Computed values

migration of atomic fluorine out toward the stepped (211) face of rhodium, F_sub → F_ads between lowest-energy sites, starting depth ≤ 2.15 Å, weakest-bound of 4 adatoms per cell (5.6 nm⁻²), the rest coadsorbed / r2SCAN+rVV10 + harmonic transition-state theory on rescaled rev-vdW-DF2 geometries and vibrations (remark: not checked against measurements; the slab may have a lower magnetic state; metastable, as a structure with a displaced host atom lies lower; the saddle leads to a state with a displaced host atom; almost no barrier, so only a formal rate) / log10 k (k in s⁻¹) at 200 °C 13.0 / log10 k (k in s⁻¹) at 300 °C 13.0 / log10 k (k in s⁻¹) at 400 °C 13.0
outward diffusion of F at the stepped Mo(321) surface, the most weakly bound atom of an adsorbed layer of 10.8 F atoms/nm² (6 per cell), with the others left on the surface, from its most stable site 2.15 to 4.3 Å deep to that up to 2.15 Å deep / r2SCAN+rVV10 + harmonic transition-state theory on rescaled rev-vdW-DF2 geometries and vibrations (remark: not checked against measurements) / log10 k (k in s⁻¹) at 200 °C 9.2 / log10 k (k in s⁻¹) at 300 °C 9.9 / log10 k (k in s⁻¹) at 400 °C 10.4